First-principles data

Calculations on La₂Si₂O₇(011) [P2₁/c] with an AuZn(110) [Pm3̄m] overlayer with r2SCAN+rVV10 (remark: this method failed a lab check: work of separation) yield a work of separation W_sep of 0.943 J m-2.